- amorphous In-Ga oxide (In:Ga = 3:1), O atom (bonded to 2 In and 1 Ga; 2.79 Å from the defect) at an O vacancy holding two H (charge 0; as two H on metals; the missing O was bonded to 1 In and 2 Ga; nearest metals Ga at 1.8 Å, In at 2.2 Å, Ga at 2.5 Å, Ga at 2.9 Å and Ga at 3.5 Å): r2SCAN meta-GGA (remark: not checked against measurements; a learned potential made the glass; with the core hole its sign may differ) ΔEB(O 1s, initial state) with respect to the pristine-film O average -0.94 eV, ΔEB(O 1s, initial state) with respect to the same site in the defect-free cell -0.03 eV